Simulation summary

r2SCAN gives Ba4Cr2NbS9 in P321 an average volume of barium atoms by Bader partitioning of 26.2 Å³, an average volume of chromium atoms by Bader partitioning of 9.6 Å³, an average volume of niobium atoms by Bader partitioning of 14.2 Å³ and an average volume of sulfur atoms by Bader partitioning of 27.8 Å³.

r2SCAN gives AgMgPdZr in F-43m an average volume of magnesium atoms by Bader partitioning of 6.0 Å³, an average volume of zirconium atoms by Bader partitioning of 14.9 Å³, an average volume of palladium atoms by Bader partitioning of 26.9 Å³ and an average volume of silver atoms by Bader partitioning of 24.8 Å³.

r2SCAN gives Cr3Mn3Se8 in R-3m an average volume of manganese atoms by Bader partitioning of 14.1 Å³, an average volume of chromium atoms by Bader partitioning of 10.9 Å³ and an average volume of selenium atoms by Bader partitioning of 28.9 Å³.

r2SCAN predicts that CoRuSb4 in P2/m has an average volume of ruthenium atoms by Bader partitioning of 18.4 Å³, an average volume of cobalt atoms by Bader partitioning of 13.2 Å³ and an average volume of antimony atoms by Bader partitioning of 23.3 Å³.

r2SCAN+rVV10 predicts that CrMn2Se6 in C2/m has an average volume of manganese atoms by Bader partitioning of 10.1 Å³, an average volume of chromium atoms by Bader partitioning of 10.2 Å³ and an average volume of selenium atoms by Bader partitioning of 26.9 Å³.

r2SCAN predicts that Ca2GaGe in P21/m has an average volume of calcium atoms by Bader partitioning of 15.6 Å³, an average volume of gallium atoms by Bader partitioning of 33.6 Å³ and an average volume of germanium atoms by Bader partitioning of 36.7 Å³.

r2SCAN gives Ge3InLa2Pt4 in P-4m2 an average volume of lanthanum atoms by Bader partitioning of 21.3 Å³, an average volume of platinum atoms by Bader partitioning of 23.5 Å³, an average volume of indium atoms by Bader partitioning of 17.5 Å³ and an average volume of germanium atoms by Bader partitioning of 16.1 Å³.

r2SCAN predicts that CuLiPaS3 in P21/m has an average volume of lithium atoms by Bader partitioning of 3.7 Å³, an average volume of copper atoms by Bader partitioning of 12.0 Å³, an average volume of protactinium atoms by Bader partitioning of 19.6 Å³ and an average volume of sulfur atoms by Bader partitioning of 26.2 Å³.

r2SCAN predicts that Co3Ge4Y2Zn in P-4m2 has an average volume of yttrium atoms by Bader partitioning of 15.1 Å³, an average volume of cobalt atoms by Bader partitioning of 14.7 Å³, an average volume of zinc atoms by Bader partitioning of 14.7 Å³ and an average volume of germanium atoms by Bader partitioning of 18.4 Å³.

r2SCAN gives Sc2Ti3Ga4 in P21/c an average volume of scandium atoms by Bader partitioning of 12.3 Å³, an average volume of titanium atoms by Bader partitioning of 12.5 Å³ and an average volume of gallium atoms by Bader partitioning of 24.8 Å³.

r2SCAN predicts that RuScY2 in Imm2 has an average volume of yttrium atoms by Bader partitioning of 21.4 Å³, an average volume of scandium atoms by Bader partitioning of 17.0 Å³ and an average volume of ruthenium atoms by Bader partitioning of 36.7 Å³.

r2SCAN gives CsLiHgF4 in P21/m an average volume of cesium atoms by Bader partitioning of 34.7 Å³, an average volume of lithium atoms by Bader partitioning of 2.8 Å³, an average volume of mercury atoms by Bader partitioning of 17.9 Å³ and an average volume of fluorine atoms by Bader partitioning of 15.6 Å³.